crystal & symmetry & method & remark & result \\
\hline
Au2O3 & Fdd2 & HSE06 & - & computed electronic band gap 2.52 eV \\
Pt3HgO6 & Cmmm & r²SCAN, Reuss's bound at 300 K & - & Reuss bulk modulus K_R at 300 K (r2SCAN) 208.2 GPa \\
B2 ZnNi & - & r2SCAN & the magnetic order is undecided & magnetization M 0.10 μB per atom \\
Ba3SrMg2Si4O14 & Cm & r2SCAN & - & E_f -3.23 eV/atom \\
LiSiB & F-43m & r2SCAN & - & theoretical density 2.45 g/cm³; E_hull (compound itself excluded from the hull) 38 meV atom⁻¹; cohesive energy (E_coh) 4.32 eV/atom \\
Pd3BaP2 & C2/m & r2SCAN & - & V/N 19.6 Å3/atom \\
LiSbS & P4/nmm & r²SCAN+rVV10 & - & magnetization M 0.00 μB per atom \\
LiGaSi2O6 & C2/c & r2SCAN & - & theoretical density 3.74 g/cm³; E_hull (compound itself excluded from the hull) 13 meV atom⁻¹; cohesive energy (E_coh) 5.79 eV/atom \\